First-principles data

Co3AsO8 (R-3m), under 5 GPa / PBEsol / density of states N(E) averaged over approximately EF ± 0.4 eV: 0.696 states/eV per atom / DOS spin polarization near EF: -62.12 % / maximum local spin moment: 0.496 μ_B
Sr3Sb2O8 (R-3m), -1% biaxial strain parallel to (0001) / G0W0+BSE / EB of the lowest-lying direct exciton: 0.870 eV / BSE refractive index at 589 nm: 1.862
C31H19N3 (Cc), -1% biaxial strain parallel to (001) / rVV10 / largest N–ligand distance in the first coordination shell: 1.419 Å / strain perpendicular to the (001) plane: 1.500 %
Ti4Ru5Al (P4/mmm) / SevenNet-l3i5 (machine-learned potential) (remark: without LO-TO splitting) / highest Γ-point phonon frequency: 401 cm^-1
BaLi4Sb2 (R-3m), +4.5% [0001]/[11-20] shear strain / GW (G0W0 from r²SCAN) / theoretical min. direct gap: 1.921 eV / median optical transition energy E_med: 4.202 eV
α-SnSe (Pnma), +2.4% shear strain between [100] and [010] / GAM / hole effective mass (harmonic mean over directions): 0.313 mₑ / median optical transition energy E_med: 2.808 eV [measured: unstrained SnSe (orthorhombic, distorted NaCl, Pnma): hole mass 0.15 m_e]
La3LuBiSb3 (Amm2), +0.75% biaxial strain in the (001) plane / HSE06 / theoretical band gap: 0.00 eV
Cr2TaZrC4 (P2/m), cell parameters taken from Cr2TaNbC4 / MACE-MPA-0 (machine-learned potential) / bulk modulus B0: 320 GPa
Cd2HgZnSe4 (Amm2) / r²SCAN0 / theoretical band gap: 1.98 eV
SrAu4Sn (F-43m) / PBEsol / bulk modulus B0: 102 GPa
KInBiH (P3m1) / rev-vdW-DF2 / volume: 29.0 Å3/atom
PbFCl-type bismuth oxybromide / MN15 / theoretical band gap: 4.69 eV [measured: band gap 2.64 eV (PbFCl type)]
TiMoReTe6 (P3m1) / LAK / theoretical band gap: 0.00 eV
C2H6Te6 (P2_1/c) / r²SCAN+D3(BJ) / theoretical band gap: 0.00 eV
N2O (Pnma), at 4 GPa / LDA (remark: doubtful) / CBM effective mass: 3.95 mₑ
Cs2La2TeSe3 (P3m1) / optPBE-vdW / bulk modulus B0: 30 GPa